| Formula | System | Functional | Remark | Result |
|---|---|---|---|---|
| reaction Rh(cod)* + O* → Rh(cyclo[CCH2CH2CHCHCH2CH2CH])* + OH* on Rh(211) | cod: 1,5-cyclooctadiene | harmonic transition-state theory on optB88-vdW//rev-vdW-DF2 | the same calculation in rev-vdW-DF2 missed its lab check on barriers | log10 of the forward rate coefficient in s⁻¹ per surface site at 200 °C, for unit coverages of the reactants 0.0; log10 of the forward rate coefficient in s⁻¹ per surface site at 300 °C, for unit coverages of the reactants 2.2; log10 of the forward rate coefficient in s⁻¹ per surface site at 400 °C, for unit coverages of the reactants 3.8; log10 k_b (s⁻¹ per site, unit coverages) at 300 °C 0.0 |
| tetragonal (P42/nmc) HfO2 with Co on 3.12% of the cation sites and compensating vacancies on 1.56% of the O sites | stress-free, one quasi-random Hf31CoO63 cell | DFT-LDA | the same calculation in r2SCAN+rVV10 missed its lab check; the cell is held, and may deform if free; linear only in small fields; functionals disagree widely | mean static dielectric constant at fixed strain 57.2; lowest principal static κ at fixed strain 19.1; intermediate principal static dielectric constant at constant strain 75.8; maximum principal value of the clamped static dielectric tensor (constant strain) 76.5 |